DFT results

Crystal  System  Method  Remark  Result
adsorbed CH<sub>3</sub> on alpha-quartz SiO<sub>2</sub>(0001), 9.7 geminal SiOH/nm²  coverage 0.70 × 10¹⁴ cm⁻², molecular state  ωB97M-V//r2SCAN+rVV10  the same calculation in r2SCAN+rVV10 missed its lab check  electronic adsorption energy ΔE<sub>ads</sub>, exothermic negative -0.18 eV
benzotriazole adsorbed on Si(100)-(2×1), with one Cl on each dimer atom  coverage 0.85 × 10¹⁴ cm⁻², molecular state  rev-vdW-DF2//r2SCAN+rVV10  not checked against measurements  electronic adsorption energy ΔE<sub>ads</sub>, exothermic negative -0.39 eV
Mo(CH2CHCH2)4 adsorbed on Mo(110)  -  rev-vdW-DF2  this method missed its lab check  adsorbate binding energy (negative = attractive) -2.42 eV; formation energy (reference species: Mo(s), CH<sub>4</sub>(g), H<sub>2</sub>(g)) 11.02 eV
Hf(NMe2)4 adsorbed on chlorinated monoclinic HfO2(-111), with 2.3 terminal Cl and 6.9 bridging Cl per nm²  coverage 0.76 × 10¹⁴ cm⁻², molecular state  r2SCAN+rVV10  not checked against measurements  electronic adsorption energy ΔE<sub>ads</sub>, exothermic negative -0.72 eV
Hf(NEtMe)4 adsorbed on fluorinated α-Al2O3(0001), with 15.3 bridging F per nm²  coverage 0.73 × 10¹⁴ cm⁻², molecular state  ωB97M-V//r2SCAN+rVV10  not checked against measurements  electronic adsorption energy ΔE<sub>ads</sub>, exothermic negative -0.80 eV